We ran r2SCAN+rVV10 on WCp2H2 adsorbed on bare Cu(111) (coverage 1.14 per nm², intact) and found that its minimum W-Cu distance between adsorbate W and surface Cu is 3.33 Å, its minimum H-Cu distance between adsorbate H and surface Cu is 1.81 Å, its largest change in d(W–H) from the free to the adsorbed molecule is 0.079 Å and its largest change in d(W–C) from the free to the adsorbed molecule is 0.019 Å.